We ran DFT-PBEsol on Cr3NiP4 [Cc] and found that its N(E) within ~0.4 eV of EF is 0.803 states/eV per atom, its spin polarization P close to the Fermi level is 1.89 %, its maximum site-projected spin moment is 0.850 Bohr magnetons and its total energy with respect to the Pm-ordered phase is 33.89 meV atom⁻¹.

We ran DFT-HSE06 on Cd2Mg4S3Se3 [P3m1] and found that its calculated band gap is 2.49 eV.

When FrRb2TaTe4 [P-42m] (P222 ordering, 67% unlike pairs) is calculated with PET-MAD-S 1.6 (machine-learned potential), the highest zone-center phonon frequency of the computed cell is 216.8 1/cm and the total energy with respect to the I-42m-ordered phase is 6.161 meV atom⁻¹.

When Co2NiAl [Fm-3m] (+0.8% uniaxial strain along [111]) is calculated with SCAN, the N(E) within ~0.2 eV of EF is 0.341 states/eV per atom, the average electron speed at the Fermi level is 4.875 10⁵ m/s, the spin polarization P close to the Fermi level is 15.60 % and the maximum site-projected spin moment is 1.247 Bohr magnetons.

When VHfS4 [I-4] (FM spin arrangement) is calculated with DFT-PBEsol (remark: doubtful: the average over energy may be far from the value at the Fermi level itself, and can even change the other way), the N(E) within ~0.4 eV of EF is 0.498 states/eV per atom.

We ran DFT-HSE06 on FePtSe4 [P2_1/c] (cell parameters taken from FeNiSe4) and found that its N(E) within ~0.4 eV of EF is 0.468 states/eV per atom.

We ran r2SCANh on TiVF6 [I4/mmm] (cell parameters taken from ZrVF6) and found that its calculated band gap is 1.37 eV.

When In2Se5 [Cc] (-3% uniaxial strain along [100], other dimensions held) is calculated with r2SCANh, the calculated smallest valence-to-conduction band gap at the same k-point is 2.159 eV.

We ran optB88-vdW on Ba2MgAg3Sn4 [P-4m2] and found that its N(E) within ~0.2 eV of EF is 0.437 states/eV per atom.

When Co2CuAl3 [P4/mmm] is calculated with AM05, the N(E) within ~0.2 eV of EF is 0.415 states/eV per atom.

We ran DFT-PBEsol on Hf3GeO [Cmcm] (-1.2% uniaxial strain along [100]) (remark: doubtful: the k-mesh, or the interpolation on it, may be too coarse) and found that its N(E) within ~0.2 eV of EF is 0.317 states/eV per atom.

When MgCdBe2Te4 [P3m1] is calculated with SevenNet-l3i5+D3(BJ) (machine-learned potential), the second-order elastic constant C44 is 11.24 GPa, the ν (Hill average) is 0.335, the polycrystalline longitudinal sound velocity is 3.459 km/s, the polycrystalline transverse sound velocity is 1.722 km/s and the elastic Debye temperature θD is 189.8 K.